Simulation summary

Crystal	Symmetry	Case	Method	Distance from the Ti atom to its nearest neighbour, Te (charge +1) [Å]	Displacement of the Ti atom from the lattice site (charge +1) [Å]	Distance from the Ti atom to its nearest neighbour, Te (charge 0) [Å]	Displacement of the Ti atom from the lattice site (charge 0) [Å]
monoclinic BiSbTe<sub>3</sub>	P2/m, monoclinic	point defect Ti<sub>Sb</sub>, ordered alloy	r2SCAN+rVV10	2.81	0.17	2.86	0.17